First-principles data

Crystal & Symmetry & Functional & Total magnetic moment per atom [μ_B/atom] \\
\hline
LiY2O2N & P-3m1, No. 164 & r2SCAN & 0.00 \\
SrMgF4 & Cmc21 & r2SCAN & 0.00 \\
ThV2Ge2C & P4/mmm, No. 123 & PBE & 0.00 \\
K2LuYO4 & P2/m, No. 10 & LDA & 0.00 \\